Computed values

m-ZrO₂, vacancy–F complex (Vac_O–F_O), in the lowest form on its migration path by PBEsol (remark: the pair may not be bound; a rival form or path lies close; not checked against measurements) => charge-state +3 relaxation volume, Fermi level pinned to the valence band edge -2.5 Å³, ΔV_rel (q = +3, E_F = E_C) 0.3 Å³
TaC (Fm-3m), F trapped at a vacancy of Ta, F next to 5 Ta and 7 C, host C displaced off the lattice sites by r2SCAN => minimum F-Ta distance 2.38 Å, minimum F-C distance 2.95 Å, distance from F to the nearest ideal C lattice site (vacant) 0.08 Å, distance from F to the nearest Ta vacancy 2.3 Å
Mg-Ti co-doped wurtzite GaN with 4.17% Mg and 4.17% Ti on the cation sites, stress-free, one quasi-random Ga44Mg2Ti2N48 cell by r2SCAN (remark: not checked against measurements) => lattice constant a 3.196 Å, c-axis lattice constant 5.187 Å
w-GaN with 18.8% Zr and 6.25% compensating vacancies on the cation sublattice, stress-free, one quasi-random Ga36Zr9N48 cell, single domain by r²SCAN+rVV10 => clamped-ion e33 -0.81 C/m², internal-strain contribution to the piezoelectric constant e33 1.45 C/m², clamped-ion elastic modulus C33 403 GPa
diamond cubic Si (No. 227), Hf interstitial (Hfᵢ), charge +1, spin 3/2, about Td symmetry, nucleus: Hf with 10 Si at 2.51 to 2.80 Å, part of the defect and with the most spin by DD-PBE0 on HSE06 geometries => integrated spin magnetization in the atom's Voronoi volume 0.687 electrons
hydroxylated (111) face of MgO carrying 13.1 bridge-bonded OH groups per square nanometer, onto which 4.4 HF per square nanometer have been adsorbed, 0.92 nm² cell by rev-vdW-DF2//r²SCAN+rVV10 (remark: a rebuilt layer, which a real surface needn't reach) => surface-modification-induced change in vacuum level relative to the electrostatic potential at the slab center 2.40 eV
gaseous PbOF⁺, singlet, cation of: fluorooxolead by ωB97X-D3(BJ) (remark: a ground state's spin is unsure) => Hirshfeld charge on Pb 1.18 e, Hirshfeld charge on O -0.16 e, Hirshfeld charge on F -0.02 e
bare Mo(110), reaction acetone → C3H5O* + H* (by C-H scission), 1.12 nm² cell, gas at 10 Pa by transition-state theory on r²SCAN+rVV10 (remark: this method missed its lab check on sticking probabilities; the adsorbed molecule has a nearly broken bond) => Arrhenius activation energy referenced to the adsorbed state at 250 °C 0.30 eV, log10 of the frequency factor for reaction of the adsorbed molecule in s⁻¹ at 250 °C 12.8, log10[k(250 °C)/s⁻¹] for the adsorbed precursor state reacting 9.9
amorphous In-Ga-Zn oxide (In:Ga:Zn = 1:2:1), Ga atom (bonded to 4 O; 3.95 Å from the defect) at an O vacancy (charge 0; the missing O was bonded to 3 In; nearest metals In at 1.8 Å, In at 2.0 Å, In at 2.6 Å, Ga at 3.4 Å and Ga at 4.0 Å) by r2SCAN (remark: not checked against measurements; a learned potential made the glass; includes a lasting rearrangement of the glass; with the core hole its sign may differ) => initial-state gallium 1s core-electron binding energy minus its mean value in the film without defects 0.16 eV, Ga 1s binding energy shift in the initial-state approximation, relative to the same atom without the defect 0.12 eV
zincblende GaAs (No. 216), Sn-on-As substitution (Sn_As), in its lowest form at each charge by DD-r²SCAN => principal value of the isotropic elastic dipole tensor, P, for q = -1 and E_F = E_VBM (positive = expansive) 6.0 eV
an isolated pair of neutral S and Cs atoms, lowest electronic state found, head-on collision, by centre-of-mass energy by scalar-relativistic LDA (remark: not checked against measurements) => distance of closest approach r_0 at E = 1 eV 1.959 Å, distance of closest approach r_0 at E = 3 eV 1.863 Å, distance of closest approach r_0 at E = 10 eV 1.667 Å, distance of closest approach r_0 at E = 30 eV 1.426 Å, distance of closest approach r_0 at E = 100 eV 1.133 Å, distance of closest approach r_0 at E = 300 eV 0.842 Å
gaseous ZnBr, name: zinc monobromide by ωB97M-V//ωB97X-D3(BJ) (remark: not checked against measurements) => IE_v 8.75 eV, adiabatic ionisation potential (AIP) 8.65 eV, vertical first electron affinity 1.96 eV, adiabatic electron affinity EA_ad 2.23 eV, anion vertical detachment energy 2.66 eV
isolated system of one neutral helium atom and one neutral cesium atom, lowest electronic state found, spin-unrestricted by scalar-relativistic r²SCAN (remark: spin-contaminated, so the true ground state's may differ) => N↑ − N↓ at 0.1 Å separation 1, N↑ − N↓ at 0.125 Å separation 1
the reaction Al(EtCp)(CH3)2* → Al(EtCp)(CH3)* + CH3* on Al/Ni-terminated NiAl(110) by optB88-vdW//rev-vdW-DF2 (remark: this method puts whole depositions too far uphill) => reaction energy with each species adsorbed separately -0.10 eV
an O vacancy near the interface of amorphous Al2O3 on amorphous InGaZn4O7, 5.2 Å into the amorphous Al2O3 from interface 1, total charge +2, reaction: H in the O vacancy + H on a nearby anion → the vacancy + H2 by r²SCAN + transition-state theory with a kT/h prefactor (remark: one path at one site in one model; an end point may not be fully relaxed; may include a change elsewhere in the stack; more than one step, with one saddle converged; the products have a lower arrangement; not checked against measurements) => log10 k_−1 (k_−1 in s⁻¹, reverse step, ZPE-corrected) at 125 °C 9.1, log10 k_−1 (k_−1 in s⁻¹, reverse step, ZPE-corrected) at 400 °C 10.9
one Cu atom on free-standing monolayer 1H-MoS2 with two S vacancies, one in each face and as close as they can be, where it lands by r²SCAN+rVV10 (remark: this method missed its lab check) => absolute out-of-plane displacement from the sheet mid-plane 1.94 Å
amorphous InGaZnO₄ with a low mass density of 5.24 g cm⁻³, O atom (bonded to 2 In and 2 Zn; 3.57 Å from the defect) at an O vacancy (charge 0; the missing O was bonded to 1 In, 1 Ga and 1 Zn; nearest metals Zn at 1.7 Å, In at 1.7 Å, Ga at 2.8 Å, In at 3.1 Å and Ga at 3.3 Å) by HSE06 on r²SCAN geometries (remark: such values missed their lab check; a learned potential made the glass) => ¹⁷O NMR quadrupolar coupling parameter C_Q 3.70 MHz
defective CaTiO₃ in the perovskite structure with 2 H_int and 1 calcium vacancy per 8-formula-unit cell, lowest arrangement found, stress-free, space group P1, pseudocubic axes a ≤ b ≤ c by PBEsol (remark: not checked against measurements; includes local shifts around the defects) => mean polar off-centring of titanium along the a axis 0.039 Å, mean Ti polar displacement ⟨u_b⟩ 0.031 Å, site-averaged Ti polar displacement δ_c 0.101 Å
iridium (111) surface, bare before adsorption, with 11.8 × 10¹⁴ Cl atoms/cm² adsorbed, 0.76 nm² cell by r²SCAN+rVV10 (remark: a rebuilt layer, which a real surface needn't reach; this method missed its lab check on level shifts) => work function 6.70 eV, work function change relative to the unmodified surface 1.05 eV
amorphous Si3N4 with 4.3 F and 4.3 NH per nm², etch step (*N)SiF3 + HF(g) + NH3(g) → *NH + NH3(g) + SiF4(g) (HF breaking the last Si-N back bond, with NH3 as the proton's relay; once the site has reacted with 2 HF), at the Si that starts bonded to F at 1.57, F at 1.58, F at 1.58 and N at 1.67 Å, whose 1.67 Å bond breaks, 1.16 nm² cell by RPBE//r²SCAN+rVV10 (remark: not checked against measurements; one patch of a glass that a learned potential made; one site of one small amorphous model; the surface is metastable, as it has a lower form) => E(slab with both reactants co-adsorbed) − E(slab) − ΣE(isolated molecules) -0.60 eV
tetragonal HfO₂ (P42/nmc) whose cation sites are 3.12% Y and 3.12% Sc and whose O sites are 1.56% vacant for charge compensation, stress-free, one quasi-random Hf30YScO63 cell by HSE06 on r²SCAN+rVV10 geometries (remark: the same calculation in r2SCAN+rVV10 missed its lab check; the tetragonal cell is distorted, and is tetragonal only on average) => E − E_Pca2_1 37.1 meV per formula unit
gas-phase dissociation RhCp(CO)(PMe3)⁺ → RhCp(CO) + PMe3⁺ by ωB97M-V//ωB97X-D3(BJ) (remark: not checked against measurements; a ground state's spin is unsure) => 0 K dissociation energy 3.97 eV
gaseous [V(NH2)4]2 by PBE0-D3(BJ) (remark: a ground state's spin is unsure) => shortest centre–ligand V–N bond length 1.856 Å, maximum V-N distance between the central atom and its ligands 2.174 Å, q_IAO of the central V 1.39 e, QTAIM charge on the central V 2.05 e, through-space distance between the two central atoms 3.172 Å
gaseous Mo(PF3)4 by ωB97M-V//PBE0-D3(BJ) => spin multiplicity 2S+1 of the electronic ground state 1